PbZn(SO₄)₂ in #148 by r2SCAN → field gradient Vzz (S) -0.079 ×10²¹ V/m², field gradient's asymmetry (S) 0.00, quadrupole coupling size (S) 0.133 MHz, highest NQR line (S) 0.067 MHz
Zr₃Te₄ in #176 by r²SCAN+rVV10 → states at Fermi level with spin-orbit coupling 0.29 per eV per atom
uranyl selenite in #11 by r²SCAN shifted to the HSE06 gap + SOC → refractive index at long wavelengths 1.93, electronic permittivity 3.72, refractive index at 589 nm 1.97, birefringence at long wavelengths 0.058, birefringence at 589 nm 0.066, Abbe number 31
Ag₂HfTe₃ in #11 by r²SCAN+rVV10 → electrons per atom (filled shells, Te 5p) 4.5, band centre from the valence band top (filled shells, Te 5p) -2.96 eV